Computed values

At the r2SCAN+D3(BJ) level, S2Sb2Se (No. 160) shows a harmonic mean of the directional hole effective masses of 0.576 m0.
According to r²SCAN, Al2Ba3O9W (No. 164) (remark: doubtful) has a harmonic mean of the directional hole effective masses of 1.336 m0.
At the r²SCAN level, O6SbYZn2 (No. 146) (remark: doubtful) shows a harmonic mean of the directional hole effective masses of 4.217 m0.
At the GGA-PBEsol level, CdO3Sr2 (No. 71) (remark: doubtful) shows a harmonic mean of the directional hole effective masses of 1.085 m0.
According to N12, AlGaO12Sc2W2 (No. 147) has a harmonic mean of the directional hole effective masses of 1.108 m0.
At the r²SCAN level, BaHgKSb (No. 216) shows a harmonic mean of the directional hole effective masses of 0.417 m0.
According to rVV10, Br2PtSe (No. 11) has a harmonic mean of the directional hole effective masses of 0.860 m0, a GH of 12.26 GPa, a modulus of elasticity (Hill average) of 31.86 GPa and a ν (Hill average) of 0.299.
At the r²SCAN level, AsAu2O8PSr2 (No. 38) shows a harmonic mean of the directional hole effective masses of 1.218 m0 and an ω_max(Γ) of the simulation cell of 1014 cm-1.